Computed values

crystal  case  theory  remark  Br–Ti bond length [Å]  height relative to the topmost heavy atom of the surface before adsorption [Å]
hydroxylated anatase TiO2(001), with 4.7 terminal OH per nm²  Br atom (in Br3Ti; bonded to Ti; one of 2 alike) of the adsorbed product of the step O-H* + TiBr4 → O-TiBr3* + HBr, coverage 0.78 per nm²  r²SCAN+rVV10  the real surface's full reconstruction is left out; the product may have lower forms  2.38  1.9